DFT results

With PBEsol+DMFT, we obtain for CrN [I4/mmm] a theoretical band gap of 0.0 eV.